DFT results

crystal & symmetry & method & result \\
\hline
Ba2SrCaAu & P4/mmm & r2SCAN & quadrupole coupling size (Sr) 49.4 MHz; highest NQR line (Sr) 8.24 MHz; field gradient Vzz (Ca) 0.00 ×10²¹ V/m² \\
monoclinic LiEuGdS3 & No. 12 & r2SCAN & quadrupole coupling size (Eu) 121 MHz; highest NQR line (Eu) 35.0 MHz; field gradient Vzz (Gd) 0.88 ×10²¹ V/m²; field gradient's asymmetry (Gd) 0.74; quadrupole coupling size (Gd) 27.2 MHz; highest NQR line (Gd) 14.8 MHz \\
orthorhombic SrCo2SbN & No. 63 & r2SCAN & quadrupole coupling size (Co) 75.8 MHz; highest NQR line (Co) 16.1 MHz; field gradient Vzz (Sb) -3.65 ×10²¹ V/m²; field gradient's asymmetry (Sb) 0.21; quadrupole coupling size (Sb) 47.9 MHz; highest NQR line (Sb) 14.3 MHz \\
tetragonal CuCrTaO6 & No. 102 & r2SCAN+U & quadrupole coupling size (Cr) 25.6 MHz; highest NQR line (Cr) 13.4 MHz; field gradient Vzz (Ta) 14.2 ×10²¹ V/m²; field gradient's asymmetry (Ta) 0.15; quadrupole coupling size (Ta) 1087 MHz; highest NQR line (Ta) 232 MHz \\
orthorhombic Mg14NiCoO16 & No. 47 & r2SCAN+U & quadrupole coupling size (Co) 110 MHz; highest NQR line (Co) 23.5 MHz \\
orthorhombic VCoNiIr & No. 47 & r2SCAN & quadrupole coupling size (Co) 21.0 MHz; highest NQR line (Co) 4.43 MHz; field gradient Vzz (Ni) 1.58 ×10²¹ V/m²; field gradient's asymmetry (Ni) 0.13; quadrupole coupling size (Ni) 6.19 MHz; highest NQR line (Ni) 3.10 MHz \\
monoclinic RbRuF5 & No. 15 & r2SCAN & quadrupole coupling size (Ru) 215 MHz; highest NQR line (Ru) 61.2 MHz \\
rhombohedral Ba3LaRhO6 & No. 167 & r2SCAN & quadrupole coupling size (O) 5.51 MHz; highest NQR line (O) 1.64 MHz \\
orthorhombic Ca2Pd2Au & No. 71 & r2SCAN & quadrupole coupling size (Pd) 222 MHz; highest NQR line (Pd) 64.3 MHz \\
CoB2O4 & C2/c & r2SCAN+U & quadrupole coupling size (B) 0.576 MHz; highest NQR line (B) 0.312 MHz \\
LaRuGa6 & P4/mmm & r2SCAN & quadrupole coupling size (Ru) 22.6 MHz; highest NQR line (Ru) 6.79 MHz \\
monoclinic HfPd2Au4 & No. 12 & r2SCAN & quadrupole coupling size (Pd) 104 MHz; highest NQR line (Pd) 29.0 MHz \\
monoclinic BaZnCoF6 & No. 15 & r2SCAN+U & quadrupole coupling size (Zn) 1.04 MHz; highest NQR line (Zn) 0.296 MHz; field gradient Vzz (Co) 9.27 ×10²¹ V/m²; field gradient's asymmetry (Co) 0.05; quadrupole coupling size (Co) 94.1 MHz; highest NQR line (Co) 20.2 MHz \\
orthorhombic BaLaCuS3 & No. 62 & r2SCAN+rVV10 & quadrupole coupling size (La) 20.9 MHz; highest NQR line (La) 4.00 MHz; field gradient Vzz (Cu) -0.96 ×10²¹ V/m²; field gradient's asymmetry (Cu) 0.41; quadrupole coupling size (Cu) 5.10 MHz; highest NQR line (Cu) 2.62 MHz \\
orthorhombic La2NTe & No. 66 & r2SCAN+rVV10 & quadrupole coupling size (N) 0.523 MHz; highest NQR line (N) 0.462 MHz; field gradient Vzz (Te) 3.77 ×10²¹ V/m²; field gradient's asymmetry (Te) 0.54 \\
orthorhombic CrAu8In2 & No. 71 & r2SCAN & quadrupole coupling size (In) 183 MHz; highest NQR line (In) 29.4 MHz \\
tetragonal Li2ScSbO & No. 123 & r2SCAN & quadrupole coupling size (Sc) 39.5 MHz; highest NQR line (Sc) 8.46 MHz; field gradient Vzz (Sb) -7.84 ×10²¹ V/m²; field gradient's asymmetry (Sb) 0.00; quadrupole coupling size (Sb) 103 MHz; highest NQR line (Sb) 30.9 MHz \\
BaCu3InS4 & Ama2 & r2SCAN & quadrupole coupling size (In) 125 MHz; highest NQR line (In) 20.6 MHz \\
LaTcNiSi2 & I-4m2 & r2SCAN & quadrupole coupling size (Tc) 1.33 MHz; highest NQR line (Tc) 0.222 MHz; field gradient Vzz (Ni) -0.58 ×10²¹ V/m²; field gradient's asymmetry (Ni) 0.00; quadrupole coupling size (Ni) 2.29 MHz; highest NQR line (Ni) 1.14 MHz \\
orthorhombic PdAu3In & No. 63 & r2SCAN & quadrupole coupling size (In) 56.0 MHz; highest NQR line (In) 9.33 MHz \\
RbK4Np3O12 & I4/mmm & r2SCAN+U & quadrupole coupling size (K) 2.15 MHz; highest NQR line (K) 1.07 MHz \\
monoclinic MnSbSe4 & No. 10 & r2SCAN+rVV10 & quadrupole coupling size (Sb) 31.2 MHz; highest NQR line (Sb) 9.10 MHz \\
orthorhombic Ba4AlSbO8 & No. 65 & r2SCAN & quadrupole coupling size (Sb) 76.5 MHz; highest NQR line (Sb) 22.9 MHz \\
monoclinic CaBiO2Cl & No. 11 & r2SCAN & quadrupole coupling size (Bi) 598 MHz; highest NQR line (Bi) 98.6 MHz; field gradient Vzz (Cl) -0.88 ×10²¹ V/m²; field gradient's asymmetry (Cl) 0.31; quadrupole coupling size (Cl) 1.74 MHz; highest NQR line (Cl) 0.882 MHz \\
CuCrHfS4 & Imma & r2SCAN & quadrupole coupling size (Cr) 4.21 MHz; highest NQR line (Cr) 2.28 MHz; field gradient Vzz (Hf) 3.68 ×10²¹ V/m²; field gradient's asymmetry (Hf) 0.20; quadrupole coupling size (Hf) 300 MHz; highest NQR line (Hf) 64.0 MHz \\
HfTa2Si & Cmcm & r2SCAN & quadrupole coupling size (Ta) 1203 MHz; highest NQR line (Ta) 246 MHz; field gradient Vzz (Si) 0.86 ×10²¹ V/m²; field gradient's asymmetry (Si) 0.94 \\
monoclinic sodium zinc phosphate & No. 14 & r2SCAN & quadrupole coupling size (Zn) 4.19 MHz; highest NQR line (Zn) 1.12 MHz; field gradient Vzz (P) 0.70 ×10²¹ V/m²; field gradient's asymmetry (P) 0.07 \\
monoclinic Tl2Ag2MnO6 & No. 12 & r2SCAN & quadrupole coupling size (Mn) 24.2 MHz; highest NQR line (Mn) 7.19 MHz \\
VCoIr2 & P4/mmm & r2SCAN & quadrupole coupling size (Co) 32.4 MHz; highest NQR line (Co) 6.94 MHz \\
triclinic CsNaFe2Br8 & No. 2 & r2SCAN+U+rVV10 & quadrupole coupling size (Na) 0.659 MHz; highest NQR line (Na) 0.330 MHz; field gradient Vzz (Fe) -1.53 ×10²¹ V/m²; field gradient's asymmetry (Fe) 0.45 \\
MnPd3Cu3 & P63/m & r2SCAN & quadrupole coupling size (Pd) 59.7 MHz; highest NQR line (Pd) 17.5 MHz; field gradient Vzz (Cu) -1.89 ×10²¹ V/m²; field gradient's asymmetry (Cu) 0.65; quadrupole coupling size (Cu) 10.0 MHz; highest NQR line (Cu) 5.36 MHz \\
triclinic C14H12MnN2O4S & No. 2 & r2SCAN+rVV10 & quadrupole coupling size (S) 46.4 MHz; highest NQR line (S) 24.5 MHz \\